{"formula": "wurtzite GaN", "sg": "P63mc", "case": "+2.4% uniaxial strain along [1-100]", "xc": "HSE06+BSE", "RI at 589 nm (incl. excitons)": 2.481, "experiment": "unstrained GaN (P63mc): refractive index = 2.6 (at 400 nm)"}
{"formula": "PbSi2CGe2", "sg": "P3m1", "case": "(11-20) plane strained biaxially by +2%", "xc": "mBEEF", "N(E) within ~0.2 eV of EF [states/eV per atom]": 0.043, "E_strain [meV per atom]": 8.387, "⟨σ∥⟩ (tension positive) [GPa]": 3.525}
{"formula": "LaCuSi3", "sg": "I4mm", "xc": "r²SCAN+rVV10", "N(E) within ~0.2 eV of EF [states/eV per atom]": 0.378}
{"formula": "SbSeCl", "sg": "P3m1", "xc": "rVV10", "calculated band-gap energy [eV]": 0.75}
{"formula": "Rb2SeBr4", "sg": "I4/mmm", "xc": "PBEsol+D3(BJ)", "electron band mass [m₀]": 0.71}
{"formula": "CsSnH2Br", "sg": "Cm", "xc": "PBEsol+D3", "enthalpy of formation [eV atom⁻¹]": -0.72}
{"formula": "Ti2Ag", "sg": "I4/mmm", "xc": "GGA-PBEsol", "N(E) within ~0.2 eV of EF [states/eV per atom]": 0.729, "Fermi velocity averaged over the Fermi surface [10⁵ m/s]": 3.211}
{"formula": "Sr2LaNbO6", "sg": "C2/m", "xc": "r²SCAN", "remark": "doubtful", "electron band mass [m₀]": 0.93}
{"formula": "YAu2Ge2", "sg": "I4/mmm", "case": "on the lattice of YPd2Ge2", "xc": "OFR2", "N(E) within ~0.2 eV of EF [states/eV per atom]": 0.234}
{"formula": "ZnMoN2", "sg": "P63mc", "case": "+3% biaxial strain in the (10-10) plane, other dimensions held", "xc": "HSE", "E_strain [meV per atom]": 37.16, "⟨σ∥⟩ (tension positive) [GPa]": 17.67}
{"formula": "ScGa2N3", "sg": "Imm2", "case": "keeping the ScIn2N3 lattice", "xc": "r²SCAN", "calculated Eg^dir [eV]": 1.828}
{"formula": "RbHgAuS2", "sg": "Cmme", "xc": "HSE", "volume per atom [A^3/atom]": 29.0}